Calculated properties

A freestanding sheet of CrSe2 (ε_yy = +4%, other strain components zero, y in-plane and ⊥ shortest lattice vector) was studied in r2SCAN, where its electronic DOS in a window of about ±0.2 eV centered on the Fermi energy equals 0.636 states/eV per atom, its spin polarization near E_F equals 71.80 %, its maximum spin magnetic moment on a single atom equals 2.669 Bohr magnetons, its E_strained − E_unstrained equals 9.613 meV/atom and its uniaxial stress as force per unit width (positive for tension) equals 1.993 N/m.
GeSi3C3Sn [#25] (uniaxial strain ∥ [100]: +3%) was studied in PBE+D3(BJ), where its electronic DOS in a window of about ±0.2 eV centered on the Fermi energy equals 0.146 states/eV per atom.
Si4CGe3 [Amm2] (+3% uniaxial strain along [100]) was studied in vdW-DF-cx, where its electronic DOS in a window of about ±0.2 eV centered on the Fermi energy equals 0.135 states/eV per atom.
MgCu3 [#65] (same cell size and shape as MgAg3) was studied in AM05, where its electronic DOS in a window of about ±0.2 eV centered on the Fermi energy equals 0.346 states/eV per atom and its average band velocity magnitude at E_F equals 9.174 10⁵ m/s.
Within LDA, SnNiPF [#123] is found to have an electronic DOS in a window of about ±0.2 eV centered on the Fermi energy of 1.125 states/eV per atom, an average band velocity magnitude at E_F of 2.147 10⁵ m/s, a spin polarization near E_F of -80.03 % and a maximum spin magnetic moment on a single atom of 0.690 Bohr magnetons.
Zr3NbC4 [#166] (biaxially strained by +1% in the (0001) plane) was studied in PBEsol, where its electronic DOS in a window of about ±0.2 eV centered on the Fermi energy equals 0.274 states/eV per atom, its E_strained − E_unstrained equals 3.853 meV/atom and its direction-averaged in-plane stress σ_ip (positive for tension) equals 5.140 GPa.
FeCrSi2 [P21] (+3% uniaxial strain along [100]) was studied in RPBE, where its electronic DOS in a window of about ±0.2 eV centered on the Fermi energy equals 0.869 states/eV per atom, its spin polarization near E_F equals -8.13 % and its maximum spin magnetic moment on a single atom equals 0.522 Bohr magnetons.
Within PBE, ZrNbN2 [#123] (biaxially strained by -4.5% in the (001) plane) is found to have an electronic DOS in a window of about ±0.2 eV centered on the Fermi energy of 0.354 states/eV per atom and an average band velocity magnitude at E_F of 9.479 10⁵ m/s.
Within RPBE, Ti3Co3Ge2Si [#174] is found to have an electronic DOS in a window of about ±0.2 eV centered on the Fermi energy of 0.774 states/eV per atom.
Within PBEsol, MnFe6Pt [P4/mmm] (remark: doubtful) is found to have an electronic DOS in a window of about ±0.2 eV centered on the Fermi energy of 1.171 states/eV per atom, a spin polarization near E_F of 14.17 % and a maximum spin magnetic moment on a single atom of 2.315 Bohr magnetons.
Within PBE, PtNiCu2Al4 [#47] ((001) biaxial strain, ε_∥ = -3%, ε_⊥ = 0) is found to have an electronic DOS in a window of about ±0.2 eV centered on the Fermi energy of 0.239 states/eV per atom, an E_strained − E_unstrained of 25.75 meV/atom and a direction-averaged in-plane stress σ_ip (positive for tension) of -10.87 GPa.
Within PBE, a freestanding sheet of TiSeTe (same cell size and shape as HfSeTe) is found to have an electronic DOS in a window of about ±0.2 eV centered on the Fermi energy of 0.254 states/eV per atom.
Hf2CoNi3Si4 [#21] (uniaxial strain ∥ [100]: -2%) was studied in PBEsol, where its electronic DOS in a window of about ±0.2 eV centered on the Fermi energy equals 0.574 states/eV per atom, its spin polarization near E_F equals 8.13 %, its maximum spin magnetic moment on a single atom equals 0.378 Bohr magnetons, its E_strained − E_unstrained equals 3.939 meV/atom and its uniaxial stress σ (positive in tension) equals -4.842 GPa.
Within PBEsol, TiMoSi4 [#38] (+1.6% strain along [100], no Poisson relaxation) is found to have an electronic DOS in a window of about ±0.2 eV centered on the Fermi energy of 0.657 states/eV per atom, an E_strained − E_unstrained of 2.541 meV/atom and a uniaxial stress σ (positive in tension) of 3.690 GPa.
Within revTPSS, Hf2Ti2TaN5 [#44] is found to have an electronic DOS in a window of about ±0.2 eV centered on the Fermi energy of 0.408 states/eV per atom.
SnSi4Ge5 [#160] ((0001) biaxial strain, ε_∥ = -2.25%, ε_⊥ = 0) was studied in PBEsol, where its electronic DOS in a window of about ±0.2 eV centered on the Fermi energy equals 0.094 states/eV per atom, its E_strained − E_unstrained equals 13.78 meV/atom and its direction-averaged in-plane stress σ_ip (positive for tension) equals -4.401 GPa.